Simulation summary

formula	space group	case	method	remark	calculated bandgap [eV]
CoGe4La2PdSi2	P4mm, #99	1 + 1 superlattice	HSE	-	0.00
Ir3Si2	P-3m1, #164	-	HSE	-	0.00
AlNiPd	P4/nbm, #125	2 + 2 superlattice	vdW-DF3-opt1	-	0.00
FeReAu2Ga4	P2/m	2 + 2 superlattice	HSE	-	0.00
Y2CuInC	P4/mmm	-	r²SCAN	-	0.00
BiMnNi6	Fm-3m, #225	1 + 1 superlattice	HSE	-	0.00
Ir3Sn	Pm-3m, #221	-	LAK	-	0.00
C3MgZn	P2/m, #10	1 + 1 superlattice	GGA-PBEsol	-	0.56
Bi2Po2S	-	isolated sheet	PBEsol+D3	-	0.65
Al2CoFe2Ga2	Fmmm, #69	1 + 1 superlattice	LDA	-	0.00
GaGe2Y	P4/mmm, #123	-	HSE	-	0.00
Au2Li2SSe	Amm2, #38	1 + 1 superlattice	M05	-	2.73
BaPdRuSiGe	C222	1 + 1 superlattice	rMS-RPBEl	-	0.00
Co8NiPd	Pmmm, #47	1 + 1 superlattice	MVS	-	0.00
Ta4CoNi	Cmme	1 + 1 superlattice	LAK	-	0.00
Ga4S2SeTe	P3m1, #156	3 + 3 superlattice	r²SCAN+D3(BJ)	-	0.57
CaCuLaSe3	P2_1/m, #11	-	r²SCANh	-	1.41
MoPt2	I4/mmm, #139	-	HSE	-	0.00
AlCo2FeGaHfIr2	Pm, #6	2 + 2 superlattice	HSEsol	-	0.00
N2NbTa	Pmma, #51	3 + 3 superlattice	HISS	-	0.00
AlGaIn2Zr4	Cmmm, #65	2 + 2 superlattice	HSE	-	0.00
Y2TaNbO8	I-4	1 + 1 superlattice	MN12-SX	-	5.83
CuFe3Ir4	P4/mmm, #123	-	r²SCAN+SOC	not the ground state	0.00
cubic CaZrO3	Pm-3m	-	LDA	-	3.23